| Compound | Symmetry | System | Method | Result |
|---|---|---|---|---|
| HfPtAl | Pnma | - | r2SCAN | ΔE_f -1.09 eV/atom |
| MnSnS2 | P4/nmm | - | r2SCAN | largest local moment 3.96 Bohr magnetons; magnetic polarization J 0.00 T; min(E_non-FM) − E_FM -483 meV per magnetic atom |
| Tl2SnS3 | Pnma | - | r2SCAN | ΔE_f -0.52 eV/atom |
| Lu4O5S | C2/c | - | a fit to the RPA's screening (on r2SCAN's bands) | screening parameter μ 1.45 Å⁻¹ |
| VPd2 | Immm | no spin | r2SCAN | bulk modulus B 214 GPa |
| Sr2Fe(CN)2 | Amm2 | - | r2SCAN | ρ 4.29 g cm⁻³; energy of cohesion 5.08 eV/atom; DOS(E_F) 0.208 per eV per atom |
| Tl2La2Ti3O10 | C2/m | - | r2SCAN | shear modulus of elasticity 28 GPa; tensile modulus 74 GPa |
| Gd2MoO6 | P-1 | - | PBE | magnetization M 0.00 μ_B/atom |
| ordered Hf0.5Ti0.5Mo2 | F-43m | - | PBE | average volume per atom 17.6 Å³/atom |
| CaYHfB6 | P6mm | - | r2SCAN | magnetization M 0.00 μ_B/atom |
| Ni2O(SO4) | I4_1/amd | - | r2SCAN+U | largest local moment 1.69 Bohr magnetons; magnetic polarization J 0.00 T; min(E_non-FM) − E_FM -1.8 meV per magnetic atom |
| Sc2SI2 | R-3m | - | r2SCAN+rVV10 | ΔE_f -1.70 eV/atom |
| Li2VIO7 | P1 | - | r2SCAN+U | ρ 4.00 g cm⁻³ |
| LuAlO3 | Imma | - | HSE06 | theoretical E_g 6.25 eV |
| LiRuF6 | R-3 | - | r2SCAN | magnetization M 0.00 μ_B/atom |
| Mg3Zr2Cl2F12 | C2/m | - | HSE06 | theoretical min. direct gap 5.83 eV |
| Li2TlAlO4 | I-42m | - | r2SCAN | theoretical min. direct gap 2.02 eV |
| Y3Sc9Ge4 | P4mm | - | r2SCAN | largest local moment 0.25 Bohr magnetons; magnetic polarization J 0.00 T; abs(P(E_F)) 0.0 %; min(E_non-FM) − E_FM -2 meV per magnetic atom |
| SrSeO4 | I41/a | - | PBE | theoretical min. direct gap 3.61 eV |
| Sr2Ni2GeP | Pnma | - | r2SCAN+rVV10 | ρ 5.27 g cm⁻³; E_hull (compound itself excluded from the hull) 79 meV per atom; energy of cohesion 4.25 eV/atom; DOS(E_F) 0.68 per eV per atom |
| Ta2MoRh | Fm-3m | - | PBE | ρ 14.15 g cm⁻³; energy of cohesion 7.38 eV/atom; DOS(E_F) 0.90 per eV per atom |
| Mg5PdO4 | R-3m | - | PBE | ρ 4.36 g cm⁻³; E_hull (compound itself excluded from the hull) 100 meV per atom; energy of cohesion 4.56 eV/atom; DOS(E_F) 0.10 per eV per atom |
| BaB2Se4 | P4/nbm | - | PBE | magnetization M 0.00 μ_B/atom |
| NaBiF6 | R-3 | - | r2SCAN | ρ 4.59 g cm⁻³; energy of cohesion 3.42 eV/atom |